DFT results

Crystal	Symmetry	System	Method	Result	measured
AlSc₅N₆	P2/m, No. 10	-	SevenNet-l3i5+D3(BJ) (machine-learned potential)	heat of formation -1.94 eV/atom	-
InTi₂N MAX phase	-	uniaxial strain ∥ [112̄0]: -1.5%	r2SCAN	c 14.11 angstrom; mass per unit volume 6.549 g/cm^3; mean nearest-neighbor separation 2.311 angstrom; shortest Ti–neighbor distance in the first coordination shell 2.089 angstrom; maximum distance from Ti to its first-shell neighbors 2.105 angstrom; mean strain normal to the load axis 0.347 %	unstrained InTi2N (hexagonal, P63/mmc): a = 3.07, c = 13.97 Å, density 6.54 g/cm³ (X-ray density)